amorphous InGaZnO4, Ga atom (bonded to 4 O; 2.86 Å from the defect) at interstitial H (charge +1; as a hydroxyl; nearest metals Ga at 2.4 Å, In at 2.6 Å, Ga at 2.8 Å, Ga at 2.9 Å and Zn at 3.0 Å)
functional: HSE06 on r2SCAN geometries
remark: such values missed their lab check; a learned potential made the glass; includes a lasting rearrangement of the glass
⁷¹Ga QCC (C_Q): 25.2 MHz